{"compound": "LaY2Mg", "space_group": "P4/mmm", "method": "r²SCAN", "log moment slope with log volume": 1.53, "hydrostatic bulk modulus [GPa]": 35.8}